Br2 Li4 O1 (#139) by HSE06 => computed minimum direct energy gap 6.26 eV
Lu12 O28 Ta3 W1 (#1) by r²SCAN => bulk elastic modulus 159 GPa
In6 O12 W1 (#148) by r2SCANh => magnetic moment per atom 0.00 μB per atom
Ba3Ti2O7 (I4/mmm) by HSE06 with spin-orbit coupling where it matters, over all directions => average electron effective mass 0.66 m_e
Bi1 Rh1 Sb1(100) surface (#14) by the study of adsorption in HSE06 (starting from r2SCAN's structures) => energy of hydrogen adsorption with the Heyd–Scuseria–Ernzerhof (HSE06) functional -0.21 eV, CO adsorption energy (HSE06) -1.55 eV, HSE06-calculated ΔE_H* − ΔE_CO* 1.34 eV
Pd1 Pt2 Ta1 (#59) by LDA => mass density 18.88 g/cm³, energy above the lowest-energy combination of other phases -31 meV atom⁻¹, DOS at EF 0.43 per eV per atom
Hf1 N4 Zr2 (#63) by r2SCANh => formation energy -1.80 eV per atom
Al2 O2 Y5 (#74) by PBEsol => formation energy -1.47 eV per atom
Rb3NbTe2Se2 (Fmm2) by r2SCAN+rVV10 => mass density 4.07 g/cm³, energy above the lowest-energy combination of other phases 30 meV atom⁻¹, cohesive energy per atom 3.60 eV per atom
Mg1 Pb1 Pd6 (#123) by r²SCAN => G 40 GPa, modulus of elasticity in tension 109 GPa
Al1 Fe1 O5 P1 (#14) by r2SCAN+U => G 40 GPa, modulus of elasticity in tension 105 GPa
Ba4 Si3 Zn1 (#38) by r²SCAN => magnetic moment per atom 0.00 μB per atom